Simulation summary

crystal & space group & method & result \\
\hline
ScSbSe$_3$ & P2$_1$/m & hybrid DFT (HSE06) & calculated E$_g$ (1L) 1.29 eV \\
ordered CdI$_{0.5}$Cl$_{1.5}$ & C2/m & r²SCAN+rVV10 & calculated E$_g$ (1L) 3.37 eV; calculated E$_g$ (monolayer, with SOC) 3.30 eV \\